Crystal, System, Method, Remark, Result
O vacancy near the Al2O3/In-terminated InAs(001) interface, "0.4 Å into the amorphous Al2O3 from interface 1, the upper cation-terminated (001) face of InAs against Al2O3, total charge 0, reaction: the O vacancy + H2 → 2 H on its cations", r2SCAN+rVV10, one path at one site in one model; the H2 is bound to the site; an end point may not be fully relaxed; may include a change elsewhere in the stack; the path dips below its start; the reactants have a lower arrangement; not checked against measurements, energy change from the isolated neutral site and gaseous H2 to the initial state 0.37 eV
an O vacancy near the interface of SiO2 on the polar faces of GaN, "5.5 Å into the amorphous SiO2 from interface 2, the N face, (000-1), of GaN against SiO2, total charge 0, reaction: Si-Si + H2 → Si-H + H-Si", HISS, one path at one site in one model; may include a change elsewhere in the stack; not checked against measurements, "energy change from the isolated neutral site and gaseous H2 to the initial state -0.03 eV; apparent reaction barrier measured from the isolated neutral site and gaseous H2 2.13 eV; final-state energy on the reaction path, measured from the unreacted neutral site and isolated H2 -1.46 eV"
an O vacancy near the interface of amorphous Al2O3 on ZnO(11-20), "5.3 Å into the amorphous Al2O3 from interface 1, total charge 0, reaction: the O vacancy + H2 → 2 H on its cations", HSE06, one path at one site in one model; not checked against measurements, "energy change from the isolated neutral site and gaseous H2 to the initial state 0.45 eV; apparent reaction barrier measured from the isolated neutral site and gaseous H2 1.21 eV; final-state energy on the reaction path, measured from the unreacted neutral site and isolated H2 -0.60 eV"
non-defective Al-O bond near the Al2O3-on-In0.5Ga0.5As(110) interface, "1.8 Å into the amorphous Al2O3 from interface 1, the upper (110) face of In0.5Ga0.5As against Al2O3, total charge 0, reaction: Al-O + H2 → Al-H + H-O", r2SCAN, one path at one site in one model; may include a change elsewhere in the stack; not checked against measurements, "energy change from the isolated neutral site and gaseous H2 to the initial state 0.31 eV; apparent reaction barrier measured from the isolated neutral site and gaseous H2 1.12 eV; final-state energy on the reaction path, measured from the unreacted neutral site and isolated H2 1.07 eV"
normal Si-O bond near the interface of a-Al2O3 on a-SiO2, "0.4 Å into the amorphous Al2O3 from interface 1, total charge 0, reaction: Si-O + H2 → Si-H + H-O", HSE06, one path at one site in one model; not checked against measurements, "energy change from the isolated neutral site and gaseous H2 to the initial state 0.14 eV; final-state energy on the reaction path, measured from the unreacted neutral site and isolated H2 0.86 eV"